Simulation summary

Within HSE06, the (100) surface of NaMg(SO4)F (space group C2/c) (ending in O over O and NaMgSF, from the bulk band edges) is found to have an electron affinity of 0.78 eV.
The (001) surface of BiMoO4F (space group C2/m) (ending in O over Mo, from the bulk band edges) was studied in r2SCAN, where its electron affinity equals 5.11 eV.
Within HSE06, a (111)-oriented monoclinic C₄H₄BrCsN₂O₃ surface (space group P2₁/c) (terminated by H over OHBr, from the bulk band edges) is found to have an electron affinity of 2.23 eV.
Within HSE06, the (20-1) surface of Zn3Mn3O8 (space group C2/m) (ending in half a plane of Zn over Zn and O, from the bulk band edges) is found to have an electron affinity of 3.05 eV.
Within r2SCAN, the (0001) facet of benitoite (BaTiSi₃O₉) (terminated by half a plane of BaTi over 3 O, from the bulk band edges) is found to have an electron affinity of 0.28 eV.
a (101̄)-oriented monoclinic Sr₃IrO₆ surface (space group P2₁/c) (terminated by O over O, from the bulk band edges) was studied in HSE06, where its electron affinity equals 4.12 eV.
a (201)-oriented monoclinic C₆H₈CdI₂N₄ surface (space group C2/c) (terminated by H over H (out of NH), C, C, half a plane of I, C, N (out of NH), H and N, from the bulk band edges) was studied in HSE06, where its electron affinity equals 1.50 eV.
Within r2SCAN, a (011)-oriented orthorhombic La₃Gd₅O₁₂ surface (space group I2₁2₁2₁) (terminated by GdO₂ over O and 2 La, from the bulk band edges) is found to have an electron affinity of 0.56 eV.
Within r2SCAN+U, the (11-1) surface of Cs2K4Fe2O5 (space group C2/m) (ending in Cs over K, from the bulk band edges) is found to have an electron affinity of -0.49 eV.
Within HSE06, the (011̄8) facet of smithsonite (zinc carbonate) (space group R3̄c) (terminated by O over ZnCO, from the bulk band edges) is found to have an electron affinity of 2.35 eV.
a (001)-oriented monoclinic Ge(TeO₃)₂ surface (space group P2₁/c) (terminated by O over Te, from the bulk band edges) was studied in r2SCAN, where its electron affinity equals 3.06 eV.
Within HSE06, a (101)-oriented tetragonal Sr₈Bi₄OF₂ surface (space group I4/mmm) (terminated by Sr over Bi, Sr and F, from the bulk band edges) is found to have an electron affinity of 1.48 eV.
a (101)-oriented tetragonal NbP₂S₈ surface (space group P4̄n2) (terminated by 2 S over S, S, S, P (out of PS) and S, from the bulk band edges) was studied in r2SCAN, where its electron affinity equals 4.41 eV.
The (010) facet of orthorhombic BiCd₂O₂(AsO₄) (space group Cmc2₁) (terminated by 2 O over OAs, from the bulk band edges) was studied in r2SCAN, where its electron affinity equals 4.33 eV.
a (100)-oriented orthorhombic Gd₄GeO₈ surface (space group Pnma) (terminated by 2 O over Gd and Ge, from the bulk band edges) was studied in HSE06, where its electron affinity equals 1.47 eV.
a (010)-oriented double perovskite Ca₂CoWO₆ surface (terminated by O over O, from the bulk band edges) was studied in HSE06, where its electron affinity equals 3.22 eV.
a (101̄)-oriented triclinic C₁₆H₁₄FeN₆S₄ surface (space group P1̄) (terminated by S over S (out of CS), C (out of CS), H, C and H₃N, from the bulk band edges) was studied in HSE06, where its electron affinity equals 4.14 eV.
a (210)-oriented luzonite-type InGa₃P₄ surface (space group P4̄3m) (terminated by P over 2 Ga, from the bulk band edges) was studied in HSE06, where its electron affinity equals 3.34 eV.
Within r2SCAN+rVV10, the (100) surface of Ba3Sb2O (space group Pbam) (ending in Ba over Sb, from the bulk band edges) is found to have an electron affinity of 1.84 eV.
Within r2SCAN+U, a (110)-oriented orthorhombic ZnMnSiO₄ surface (space group Cmcm) (terminated by half a plane of Mn over 3 O, from the bulk band edges) is found to have an electron affinity of 2.18 eV.
The (111) surface of Pb2(HF2)(PF6)F2 (space group P-1) (ending in 3 F over PbF, from the bulk band edges) was studied in HSE06, where its electron affinity equals 2.08 eV.
The (0001) surface of SnS2 (space group P63/mmc) (ending in S over Sn, from the bulk band edges) was studied in HSE06, where its electron affinity equals 5.11 eV. In the lab, SnS2 (P-3m1) shows an electron affinity of 4.16 eV (single crystal, 300 K, slight surface contamination, possible band bending, XPS and IPES).
a (111)-oriented cubic Cr₄GeS₈ surface (space group F4̄3m) (terminated by Cr over 4 S, from the bulk band edges) was studied in HSE06, where its electron affinity equals 4.24 eV.
Within r2SCAN+U, a (100)-oriented pseudobrookite-type iron dititanate surface (terminated by half a plane of FeTi₂O₅ over FeTi₂O₅, from the bulk band edges) is found to have an electron affinity of 3.68 eV.